| Crystal | Symmetry | Functional | Result |
|---|---|---|---|
| hexagonal BaO$_3$Pd | P6$_3$/mmc | r2SCAN+SOC | VB spin splitting 0.00 meV; valence-band linear Rashba/Dresselhaus spin-splitting coefficient 0.00 eV Å; spin-orbit-induced spin splitting in the conduction band 0.00 meV; CB spin-splitting coefficient α 0.00 eV Å |
| tetragonal Ga$_3$Ir$_4$La$_2$Mg | P$\bar{4}$m2 | r²SCAN | theoretical SOC-corrected band gap 0.00 eV |
| Ag5Ga4 | Immm | r²SCAN | silver 4d density of states at the Fermi energy per eV per silver atom 0.055; gallium 4s density of states at the Fermi energy per eV per gallium atom 0.13; gallium 4p density of states at the Fermi energy per eV per gallium atom 0.36 |
| monoclinic C$_7$H$_5$N$_3$OS | P2$_1$/c | r2SCAN+rVV10 | electron effective mass along a direction 4° from [100] 2.2 m_0; m$_e$* (4° from c*) 8.3 m_0; m$_e$*[010] 11 m_0 |
| CuMgMn3O8 | C2/m | HSE | theoretical band gap 2.02 eV |
| CaMg2Au2Zn2 | R-3m | r²SCAN | reflectance dip wavelength 460 nm; reflectivity at the bottom of the spectral dip 47 % |
| monoclinic MnS$_4$Ta | C2/m | r2SCAN+rVV10 | absolute value of the nuclear quadrupole coupling constant of tantalum 1117 MHz; highest pure quadrupole resonance frequency of tantalum 222 MHz |
| AgMg3(CO3)4 | C2 | r²SCAN | electron effective mass along a direction 3° from [100] 3.3 m_0; m$_e$* (3° from c*) 34 m_0; m$_e$*[010] 34 m_0 |
| monoclinic CuO$_4$PTl | C2/c | r2SCAN+U | mean atomic volume 15.0 Å³/atom |
| hexagonal Mg$_2$Yb | P6$_3$/mmc | r²SCAN | modulus of rigidity (G) 23.3 GPa; E 57.0 GPa; Poisson's ratio σ 0.22; ρ$_{calc}$ 4.57 g/cm3; bulk modulus 34.2 GPa; A$_U$ 0.10 |
| tetragonal CaLaNO | P4/mmm | r²SCAN | density-of-states mass of conduction electrons 0.50 m_0; effective density of states in the conduction band at room temperature 9e+18 cm⁻³; energy distance from the lowest conduction band to the next 2.25 eV; hole effective mass m$_p$* 0.63 m_0; density of states effective mass of holes 1.4 m_0; N$_v$ at room temperature 4.3e+19 cm⁻³ |
| tetragonal In$_3$MnNi$_{12}$ | P4/mmm | r²SCAN | formation energy from the elements -0.07 eV per atom |
| monoclinic O$_4$Rb$_2$SrTh | P2/m | r²SCAN | electron occupation of the 2p subshell per oxygen atom 5.0; occupied O 2p band centre relative to the VBM -1.30 eV |
| triclinic Au$_6$GaGe | P$\bar{1}$ | r²SCAN | bare Drude plasma energy 6.14 eV; lowest of the three principal unscreened plasma energies 5.40 eV; ħω of the lowest plasmon 10.82 eV; −ε$_1$/ε$_2$ at 633 nm 1.0; percentage of solar radiation absorbed by an opaque slab 24 %; T$_{vis}$ of a 10 nm film 22 % |
| C17H16O2 | P-1 | r2SCAN+rVV10 | average net Bader charge per C atom 0.06 e; average net Bader charge per H atom 0.09 e; average net Bader charge per O atom -1.24 e |
| MgV2O2F6 | P1 | HSE | theoretical smallest direct gap 2.80 eV |